Computed values

Within r2SCAN, MgBeF4 (space group No. 141) is found to have a heat of formation of -3.6 eV/atom.

Ir4Si3Sb (space group No. 14) was studied in r2SCAN, where its heat of formation equals -0.6 eV/atom.

Within r2SCAN, Hf7Ti2Bi6 (space group No. 165) is found to have a heat of formation of 0.0 eV/atom.

C15 NbCo2 (space group No. 227) was studied in r2SCAN, where its heat of formation equals -0.1 eV/atom. In the lab, it shows a formation enthalpy of -13.7 kcal/mol (298 K).